Calculated properties

Compound & Space group & Case & experiment & Theory & Calculated bandgap [eV] \\
\hline
InBiTe₂ & R3m & (11-20) face, film thickness 8.8 Å & - & LDA & 0.83 \\
Mg₃ZrPt₂ & Pmc2₁ & - & - & r2SCAN & 0.00 \\
MgZn₂ & C2/c & - & MgZn2 (P63/mmc): band gap = 0 eV (metallic, no gap) & PBEsol & 0.00 \\
Ni₃Sn₂Sb & Cmcm & (110) face, film thickness 5.9 Å & - & HSEsol & 0.00 \\
Mg₆Pd₅Sn & Immm & - & - & HSE06 & 0.00 \\
TaSi3Ge4 & P-43m & - & - & HSE06 & 0.00 \\
TiGeO₄ & P2₁/c & (001) face, film thickness 7.4 Å & - & HSE06 & 3.54 \\
Li₃Tl₂Br₅ & C2/m & (010) face, film thickness 4.2 Å & - & r2SCAN & 4.52 \\
YCo₂Si₂ & I4/mmm & (100) face, film thickness 5.7 Å & - & r2SCAN & 0.00 \\
Cd₄S₃Te & R3m & (11-20) face, film thickness 4.2 Å & - & HSE06 & 2.98 \\
Cs₂ZnSnSe₄ & I-42m & - & - & RS-DDH & 3.16 \\
Zn2Al3 & P-3m1 & (11-20) surface, 9.8 Å film & - & PBEsol & 0.00 \\
Mn₄RhCo₃ & I4/mmm & (100) face, film thickness 10.1 Å & - & r2SCAN & 0.00 \\
TiRhP & P-62m & - & - & HSEsol & 0.00 \\
Mn₂Ga₅ & - & thin (100)-oriented layer, thickness ≈ 9 Å, In substituted for the outermost Ga & - & PBEsol+DMFT & 0.00 \\
Fe4Ni5 & Immm & (010) surface, 13.2 Å film & - & PBEsol & 0.00 \\